Computed values

Crystal; Case; Functional; Remark; Result
zinc on the hafnium site near the interface of a-HfO2 on a-InGa3Zn2O8; 2.5 Å from interface 2 in a-HfO2, coordinated by 6 O; r²SCAN; "one site in one model; one charge is only metastable; the glass itself may hold the carrier; includes a wider rearrangement of the stack; involves a charge at which the stack's own anions bond to each other; not converged with the cell's size; the same calculation in HSE06 missed its lab check"; E(+1/0) − E_V, with E_V of amorphous InGa3Zn2O8 -0.08 eV
C on O's site near the interface of amorphous Al2O3 on amorphous InGa3Zn2O8; 1.8 Å into the amorphous InGa3Zn2O8 from interface 1; HISS; "one site in one model; one charge is only metastable; the glass itself may hold the carrier; includes a wider rearrangement of the stack; an unsure charge correction; its depth differs with its charge; the same calculation in HSE06 missed its lab check"; "E(+6/+4) − E_V, with E_V of amorphous InGa3Zn2O8 4.75 eV; E(+6/+2) − E_V, with E_V of amorphous InGa3Zn2O8 4.14 eV"